Computed values

Calculations on a tungsten vacancy defect in Tb3WO6(BO3) in P63 with r2SCAN with HSE06 band edges (remark: further charges may be stable) yield a free-to-bound emission linewidth at room temperature (electron capture in charge state -1) of 0.63 eV.
With r2SCAN with HSE06 band edges, we obtain for Sn on Bi's site in Bi3Al5O12 in Ia-3d an emission linewidth at room temperature for hole capture by the -1 charge state of 0.65 eV.
With r2SCAN with HSE06 band edges, we obtain for hydrogen at an interstitial site in PbFCl-type strontium chloride fluoride (remark: further charges may be stable) an emission linewidth at room temperature for hole capture by the -1 charge state of 0.71 eV.
Calculations on nickel incorporated on the indium sublattice in BaIn2O4 in P21/m (2e (0.84, 0.25, 0.89)) with r2SCAN with HSE06 band edges yield a free-to-bound emission linewidth at room temperature (electron capture in charge state +1) of 0.66 eV.